Simulation summary

Within PBEsol, the (11-20) surface of V3WAl2C2 (P3m1) (4.4 Å film) is found to have a surface energy per unit area of 2.99 J m⁻².
the rhombohedral HfP₂Sc (101̄0) surface (R3̄m) (10.6 Å thick film) was studied in HSE12s (remark: doubtful: it includes the strain energy of another functional's geometry), where its surface energy per unit area equals 2.16 J m⁻².
Within PBEsol, the monoclinic GeHfSiTi (010) surface (P2₁/m) (7.4 Å thick film) is found to have a surface energy per unit area of 1.91 J m⁻².
Within HISS, the orthorhombic CaO₃Pb (100) surface (5.9 Å thick film) (remark: doubtful: it includes the strain energy of another functional's geometry) is found to have a surface energy per unit area of 1.01 J m⁻².